DFT results

## clean monoclinic HfO₂(001) slab, F atom (in F5W; bonded to W; one of 2 alike) of reacted WF6 (split into F5OW (with O from the slab, on Hf) and F (on Hf)), coverage 0.95 per nm²
r²SCAN on r²SCAN+rVV10 geometries results
remark: the surface is metastable, as it has a lower form; other products may be lower
Bader charge of F (ground state): -0.56 e
range of the initial-state F 1s shifts over the like atoms (highest less lowest): 0.17 eV

## (101) surface of α-cristobalite SiO₂ with Si-CH₃ groups at a coverage of 4.9 nm⁻², F atom (bonded to Si of the surface) of reacted WF6 (split into CH3F5W (with CH3 from the slab, with no bond to the surface) and F (on Si)), coverage 0.61 per nm²
r²SCAN on r²SCAN+rVV10 geometries results
remark: other products may be lower
Bader charge of F (ground state): -0.85 e
Bader charge of F (with the core hole, counting its charge): -0.04 e
adsorbate's gain of Bader electrons with the core hole (which overstates the charge transfer): 0.15

## F/a-Al₂O₃ at 7.2 F atoms nm⁻², F atom (bonded to Al of the surface) of reacted SiF4 (split into F3Si (on Al, F and O) and F (on Al)), coverage 0.90 per nm²
r²SCAN on r²SCAN+rVV10 geometries results
remark: one small patch, and a learned potential made the glass; the surface is metastable, as it has a lower form; other products may be lower
Bader charge of F (ground state): -0.84 e
Bader charge of F (with the core hole, counting its charge): 0.03 e
adsorbate's gain of Bader electrons with the core hole (which overstates the charge transfer): 0.14

## bare (0001)-oriented ruthenium surface, F atom (bonded to Hf) of intact adsorbed HfF4, coverage 0.99 per nm²
r²SCAN on r²SCAN+rVV10 geometries results
Bader charge of F (ground state): -0.69 e
Bader charge of F (with the core hole, counting its charge): 0.02 e
adsorbate's gain of Bader electrons with the core hole (which overstates the charge transfer): 0.63